DFT results

When a pair made of Si incorporated on the Zr sublattice and Y incorporated on the Zr sublattice in baddeleyite (ZrO2) (charge 0, spin 1/2, about C1 symmetry, nucleus: Zr with 7 O at 2.03 to 2.28 Å, 4.24 Å from the atom with the most spin) is calculated with r2SCAN on HSE06 geometries (remark: a lower, rearranged state exists; the isotropic part lacks core polarization; in a test radical the isotropic part was over 25% off the all-electron value), the ⁹¹Zr anisotropic hyperfine coupling constant b (A∥ = a + 2b) is -6.32 MHz.

We ran r2SCAN on HSE06 geometries on a pair made of C incorporated on the O sublattice and W incorporated on the Hf sublattice in ordered Hf0.5Zr0.5O2 in Pc, no. 7 (polar orthorhombic phase, Hf and Zr in alternate (001) planes, charge -1, spin 1/2, on the O site with 1 Hf and 2 Zr at a mean 2.11 Å, about C1 symmetry, nucleus: Zr with 7 O at 2.04 to 2.24 Å, 3.41 Å from the atom with the most spin) (remark: hardly checked against measurements for such a metal; the isotropic part lacks core polarization; in a test radical the isotropic part was over 25% off the all-electron value) and found that its ⁹¹Zr anisotropic hyperfine coupling constant b (A∥ = a + 2b) is 0.63 MHz.

When a pair made of N incorporated on the O sublattice and a vacant O site in ZrSiO4 in I4_1/amd, no. 141 (charge 0, spin 1/2, about Cs symmetry, nucleus: Zr with 6 O at 2.07 to 2.27 Å and 1 N at 2.12 Å, 3.06 Å from the atom with the most spin) is calculated with r2SCAN on HSE06 geometries (remark: this charge is never the stable one; the isotropic part lacks core polarization; in a test radical the isotropic part was over 25% off the all-electron value), the ⁹¹Zr anisotropic hyperfine coupling constant b (A∥ = a + 2b) is -2.00 MHz.